First-principles data

Calculations on an O atom (neighbours Ga at 1.86 Å (which has 5 O), Ga at 1.88 Å (4 O), Ga at 2.01 Å (4 O); 2.1 Å from the defect) at an O vacancy (charge +2; the missing O was bonded to 3 Ga; nearest metals Ga at 1.9 Å, Ga at 2.2 Å, Ga at 2.9 Å, Ga at 3.0 Å and Ga at 3.2 Å) in Ga$_2$O$_3$ in the amorphous state with LAK ΔSCF on r2SCAN geometries (remark: not checked against measurements; a learned potential made the glass; includes a lasting rearrangement of the glass; without the cell's charged background, about 0.2 eV higher per unit of positive charge) yield an O 1s chemical shift in binding energy, referenced to the average of all O sites in the defect-free film of 0.69 eV.

With r2SCAN ΔSCF, we obtain for an O atom (neighbours Ga at 1.87 Å (which has 5 O), Ga at 1.90 Å (3 O), Ga at 1.91 Å (3 O); 2.25 Å from the defect) at an O vacancy with one H 2.8 Å away (charge -1; as H on metal; the missing O was bonded to 3 Ga; the metals nearest to the vacant site are Ga at 1.5 Å, Ga at 1.6 Å, Ga at 2.3 Å, Ga at 2.9 Å and Ga at 3.1 Å) in amorphous Ga-Zn oxide (Ga:Zn = 5:1) (remark: not checked against measurements; a learned potential made the glass; metals trap two of the electrons; without the cell's charged background, about 0.2 eV higher per unit of positive charge) an O 1s chemical shift in binding energy, referenced to the average of all O sites in the defect-free film of -0.67 eV.

Calculations on an O atom (of a hydroxyl; neighbours Ga at 1.94 Å (which has 5 O), Ga at 1.95 Å (5 O); H at 0.969 Å; 0.97 Å from the defect) at interstitial H (charge +1; as a hydroxyl; nearest metals Ga at 2.5 Å, Ga at 2.6 Å, Ga at 2.6 Å, Ga at 3.1 Å and Ga at 3.2 Å) in amorphous 1:4:1 indium-gallium-zinc oxide with r2SCAN ΔSCF (remark: a learned potential made the glass; without the cell's charged background, about 0.2 eV higher per unit of positive charge) yield an O 1s chemical shift in binding energy, referenced to the average of all O sites in the defect-free film of 1.04 eV.

With HSE06 ΔSCF on r2SCAN geometries, we obtain for Bi incorporated on the Y sublattice in cubic yttrium oxide in Ia$\bar{3}$ (charge 0, on the Y site with 6 O at 2.28 Å, atom: O with 3 Y at 2.24 to 2.34 Å and 1 Bi at 2.37 Å, 2.4 Å from the defect) (remark: such values missed their lab check) a binding-energy shift of the O 1s photoemission peak from its position in the defect-free material of -0.06 eV.